r²SCAN on r²SCAN+rVV10 geometries gives an N atom (bonded to 3 Mo of the surface) of adsorbed atomic N on adsorbate-free Mo (110) facet (surface concentration Γ = 0.89 nm⁻²) a ground-state Bader charge of N of -1.25 e, a QTAIM charge of N in the presence of the core hole, including the hole's charge of -1.16 e and an adsorbate Bader electron gain in the core-hole state (overstates charge transfer) of 0.92.
r²SCAN on r²SCAN+rVV10 geometries predicts that a surface N atom (bonded to 5 Ti, and to Hf of the adsorbate; 0.1 Å above the adsorbate-free surface's top heavy atom) beside the adsorbed product of the step HfCl4 → HfCl3* + Cl* on bare TiN(100) surface (surface concentration Γ = 0.86 nm⁻²) (remark: the program warned about the relaxation's electronic state; the product may have lower forms) has a ground-state Bader charge of N of -1.88 e and a QTAIM charge of N in the presence of the core hole, including the hole's charge of -1.55 e.